Calculated properties

1. rhombohedral LiTa3C2S2 [R-3m, no. 166]: r2SCAN shear modulus 116 GPa, elastic modulus (E) 281 GPa
2. Zn3(BO3)2 [Pnnm]: r2SCAN shear modulus 56 GPa, elastic modulus (E) 150 GPa